{"compound": "perovskite SrTiO3 with 1 Sr replaced by La and 1 Ti by Al in a supercell of 4 formula units", "system": "lowest-energy arrangement considered, (001) film with in-plane lattice parameters fixed to those of SrRuO3, SG P1", "method": "r2SCAN+rVV10", "remark": "not checked against measurements; for one orientation of the dopants", "energy cost of straining the stress-free cell [meV per formula unit]": 23.3, "mean biaxial stress (negative if compressive) [GPa]": 4.1, "imposed biaxial strain (positive values are tensile) [%]": 1.15}
{"compound": "Be-substituted rocksalt MgO (2 Be_Mg per 16-f.u. cell)", "system": "single SQS, (001) film under +1% biaxial strain, space group P1", "method": "DFT-PBEsol", "remark": "not checked against measurements", "energy cost of straining the stress-free cell [meV per formula unit]": 2.8, "mean biaxial stress (negative if compressive) [GPa]": 2.4}
{"compound": "GdScO3 crystallized in a perovskite lattice", "system": "(001) film, +2% epitaxial strain, P21/m structure", "method": "DFT (LDA)", "remark": "not checked against measurements", "energy cost of straining the stress-free cell [meV per formula unit]": 44.5, "mean biaxial stress (negative if compressive) [GPa]": 5.8}
{"compound": "rutile modification of TiO2", "system": "(001) film, +1% epitaxial strain, P42/mnm structure", "method": "DFT (LDA)", "remark": "not checked against measurements", "energy cost of straining the stress-free cell [meV per formula unit]": 7.6, "mean biaxial stress (negative if compressive) [GPa]": 3.8}
{"compound": "perovskite-type SrTiO3 in which barium replaces 3 of the strontium atoms in 4 formula units", "system": "lowest arrangement found, (001) film at -2% biaxial strain, space group P4mm", "method": "DFT (LDA)", "remark": "not checked against measurements; for one orientation of the dopants", "energy cost of straining the stress-free cell [meV per formula unit]": 42.1, "mean biaxial stress (negative if compressive) [GPa]": -6.3}
{"compound": "rutile TiO2 with 1 Al for Ti and 1 Ta for Ti in 8 formula units", "system": "lowest arrangement found, (110) film clamped to the lattice of SnO2, space group Cm", "method": "DFT (LDA)", "remark": "not checked against measurements; functionals give different space groups; for one orientation of the dopants", "energy cost of straining the stress-free cell [meV per formula unit]": 344.2, "mean biaxial stress (negative if compressive) [GPa]": 20.3, "in-plane strain ε_∥ applied via the basal lattice parameter (> 0 for tension) [%]": 3.82, "strain applied to the film plane via the c lattice parameter (tension positive) [%]": 8.99}
{"compound": "rutile TiO2", "system": "(101) film strained 50% of the way to the lattice of WO2, space group P1", "method": "DFT (LDA)", "remark": "not checked against measurements", "energy cost of straining the stress-free cell [meV per formula unit]": 42.7, "mean biaxial stress (negative if compressive) [GPa]": 8.3, "in-plane strain ε_∥ applied via the basal lattice parameter (> 0 for tension) [%]": 3.38, "strain applied to the film plane via the c lattice parameter (tension positive) [%]": -2.81}
{"compound": "Be-substituted rocksalt MgO (1 Be_Mg per 16-f.u. cell)", "system": "(001) thin film, +2% in-plane biaxial strain, Cm symmetry", "method": "r2SCAN+rVV10", "remark": "not checked against measurements", "energy cost of straining the stress-free cell [meV per formula unit]": 13.6, "mean biaxial stress (negative if compressive) [GPa]": 5.7}
{"compound": "CaHfO3 crystallized in a perovskite lattice", "system": "(111) film, -2% epitaxial strain, P21/c structure", "method": "r2SCAN+rVV10", "remark": "not checked against measurements", "energy cost of straining the stress-free cell [meV per formula unit]": 39.2, "mean biaxial stress (negative if compressive) [GPa]": -5.3}
{"compound": "perovskite-type SrTiO3 in which calcium replaces 4 of the strontium atoms in 8 formula units", "system": "one quasi-random cell, (001) film at +2% biaxial strain, space group Pm", "method": "DFT (LDA)", "remark": "not checked against measurements; the perovskite cell's tilts and polarity may come from its cation order; for one orientation of the dopants", "energy cost of straining the stress-free cell [meV per formula unit]": 29.9}
{"compound": "perovskite SrTiO3 with 3 Ba for Sr in 4 formula units", "system": "lowest arrangement found, (001) film clamped to the lattice of SrMoO3, space group Pm", "method": "DFT (LDA)", "remark": "not checked against measurements; for one orientation of the dopants", "energy cost of straining the stress-free cell [meV per formula unit]": 0.0, "mean biaxial stress (negative if compressive) [GPa]": -0.3, "imposed biaxial strain (positive values are tensile) [%]": -0.14}
{"compound": "rutile cell of 16 TiO2 formula units with 2 Ti replaced with Al and 1 O atom removed", "system": "lowest-energy configuration found, (100) film under +1% biaxial strain, space group P1", "method": "DFT-PBEsol", "remark": "not checked against measurements; the rutile cell can't hold a distortion that may lower it", "energy cost of straining the stress-free cell [meV per formula unit]": 5.6, "mean biaxial stress (negative if compressive) [GPa]": 2.9}